perovskite-type YAlO₃, stress-free, space group Pnma
functional: r²SCAN+rVV10
remark: not checked against measurements
mean bond length of Y: 2.368 Å
shortest bond of Y: 2.250 Å
effective coordination number of Y: 7.5
largest displacement of Y from its ideal site: 0.28 Å
mean bond length of Al: 1.902 Å
shortest bond of Al: 1.893 Å